Crystal & Space group & Theory & Result & expt. \\
\hline
monoclinic NbFeO4 & P2/c, #13 & GW (G₀W₀@r2SCAN) & calculated smallest valence-to-conduction band separation at the same k-point 2.99 eV; calculated electronic band gap E_g with SOC included 2.97 eV; quasiparticle renormalization factor Z at the VBM 0.70; spectral weight of the quasiparticle peak at the CBM 0.65 & optical gap = 2.04 eV (monoclinic, powder, diffuse reflectance) \\
ZrGaSe & I4/mmm, #139 & r2SCAN meta-GGA & worst-axis ρ_0λ 40.2 ×10⁻¹⁶ Ω m² & - \\